DFT results

[r²SCAN+rVV10] otherwise H-covered Si(001)-2×1, reaction Si2Cl6(g) → Si2Cl5* + Cl* (dissociative adsorption) at the two atoms of one dimer (bare Si and bare Si), 2.36 nm² cell: Si-Si distance at the transition state (a bond that the reaction forms) = 2.62 Å, TS bond length of the new Cl-Si bond = 3.34 angstrom, TS bond length of the scissile Si-Cl bond = 2.14 angstrom
[r²SCAN+rVV10] clean Si(001)-2×1, with one Ga atom just under the site, reaction SiH3CH3(g) → SiH2CH3* + H* (dissociative adsorption) at the two atoms of one dimer (bare Si and bare Si), 2.36 nm² cell: R(Si-Si) in the transition-state geometry, new bond = 2.79 angstrom, transition-state interatomic distance of the H–Si bond made in the reaction = 1.57 angstrom, d(Si–H) at the TS (bond cleaved) = 1.78 angstrom, lower bound on ν‡ (imaginary mode, absolute value) = 170 cm^-1
[r²SCAN+rVV10] otherwise H-covered Si(001)-2×1, with one Ge atom in the nearest like top site that isn't bonded to the site, reaction Si2H6(g) → SiH3* + SiH3* (dissociative adsorption) at the two atoms of one dimer (bare Si and bare Si), 2.36 nm² cell: Si-Si distance at the transition state (a bond that the reaction forms, shorter of two) = 2.83 Å, Si-Si distance at the transition state (a bond that the reaction forms, longer of two) = 3.29 Å, TS bond length of the Si–Si bond that is cleaved = 2.45 angstrom, lower bound on ν‡ (imaginary mode, absolute value) = 124 cm^-1
[r²SCAN+rVV10] clean (2×1)-reconstructed Si0.75Ge0.25(001) under −1.0% epitaxial strain, matched to Si, reaction SiH4(g) → SiH3* + H* (dissociative adsorption) at the two atoms of one dimer (bare Si and bare Si), 2.36 nm² simulation cell (remark: one random arrangement of the alloy): R(Si-Si) in the transition-state geometry, new bond = 2.77 angstrom, transition-state interatomic distance of the H–Si bond made in the reaction = 1.60 angstrom, d(Si–H) at the TS (bond cleaved) = 1.73 angstrom, lower bound on ν‡ (imaginary mode, absolute value) = 177 cm^-1
[r²SCAN+rVV10] uncovered Si0.25Ge0.75(001) growth surface with 2×1 surface symmetry, reaction SiH4(g) → SiH3* + H* (dissociative adsorption) at the two atoms of one dimer (bare Si and bare Si), 2.51 nm² simulation cell (remark: one random arrangement of the alloy): R(Si-Si) in the transition-state geometry, new bond = 2.79 angstrom, transition-state interatomic distance of the H–Si bond made in the reaction = 1.61 angstrom, d(Si–H) at the TS (bond cleaved) = 1.70 angstrom, lower bound on ν‡ (imaginary mode, absolute value) = 167 cm^-1
[r²SCAN+rVV10] Si(001)-(2×1):H with one As atom immediately below the reaction site, which is itself not part of the H coverage, reaction SiH2Cl2(g) → SiH2Cl* + Cl* (dissociative adsorption) at the two atoms of one dimer (bare Si and bare Si), 2.36 nm² simulation cell: R(Si-Si) in the transition-state geometry, new bond = 2.69 angstrom, transition-state interatomic distance of the Cl–Si bond made in the reaction = 4.34 angstrom, d(Si–Cl) at the TS (bond cleaved) = 2.10 angstrom, lower bound on ν‡ (imaginary mode, absolute value) = 33 cm^-1
[r²SCAN+rVV10] clean Si(001)-2×1 with a single Sb atom immediately beneath the site, reaction SiH4(g) → SiH3* + H* (dissociative adsorption) at the two atoms of one dimer (bare Si and bare Si), 2.36 nm² simulation cell (remark: its electronic state is in doubt): R(Si-Si) in the transition-state geometry, new bond = 2.74 angstrom, transition-state interatomic distance of the H–Si bond made in the reaction = 1.59 angstrom, d(Si–H) at the TS (bond cleaved) = 1.77 angstrom, lower bound on ν‡ (imaginary mode, absolute value) = 209 cm^-1
[r²SCAN+rVV10] H-covered Si(001)-2×1, with one C atom just under the site, reaction Si3H8(g) + H* → SiH3* + Si2H6(g) (exchange with a surface group; the molecule's Si atom gives one of its own H atoms to the leaving group, and takes the surface's) at a surface Si atom, 2.36 nm² cell (remark: the saddle covers only part of the step): R(Si-Si) in the transition-state geometry, new bond = 3.93 angstrom, TS bond distance Si-H, shorter of the two bonds formed in the reaction = 2.01 angstrom, distance between Si and H at the transition state, the longer of two bonds the reaction forms = 3.01 angstrom, TS bond length of the Si–Si bond that is cleaved = 2.52 angstrom, TS bond length of the shorter of the two Si–H bonds that are cleaved = 1.49 angstrom, TS bond length of the longer of the two Si–H bonds that are cleaved = 1.51 angstrom